Computed values

With PBEsol, we obtain for o-hafnium oxide [Pca21] (+1.6% uniaxial strain along [010], other dimensions held) a mean distance to the nearest neighbour of 2.067 Å, a shortest distance from Hf to its first shell of neighbours of 2.040 Å and a longest distance from Hf to its first shell of neighbours of 2.232 Å. With PBEsol, we obtain for C5Si7 [P3m1] (+1.8% shear strain between [1-100] and [0001]) a mean distance to the nearest neighbour of 1.852 Å, a shortest distance from Si to its first shell of neighbours of 1.880 Å and a longest distance from Si to its first shell of neighbours of 1.930 Å. With PBE, we obtain for L12 Fe3Ga (-2.4% uniaxial strain along [001], other dimensions held) a mean distance to the nearest neighbour of 2.554 Å, a shortest distance from Ga to its first shell of neighbours of 2.554 Å and a longest distance from Ga to its first shell of neighbours of 2.585 Å. With rev-vdW-DF2, we obtain for PtPdSe4 [P21/c] (+2% uniaxial strain along [001], other dimensions held) a mean distance to the nearest neighbour of 2.457 Å, a shortest distance from Pt to its first shell of neighbours of 2.468 Å and a longest distance from Pt to its first shell of neighbours of 2.479 Å.